Calculated properties

r²SCAN shifted to the HSE06 gap run on Ba4La2Ti3Nb2O18 (R-3m) finished: index of refraction at 589 nm for light polarized perpendicular to the c-axis = 2.30, refractive index for 589 nm light polarised parallel to the c-axis = 2.22
DFT-r2SCAN run on monoclinic Pd8Sb2As (No. 12) finished: Pd 4d partial density of states at the Fermi level per eV per Pd atom = 0.21, Sb 5s partial density of states at the Fermi level per eV per Sb atom = 0.054, Sb 5p partial density of states at the Fermi level per eV per Sb atom = 0.38, As 4s partial density of states at the Fermi level per eV per As atom = 0.073, As 4p partial density of states at the Fermi level per eV per As atom = 0.31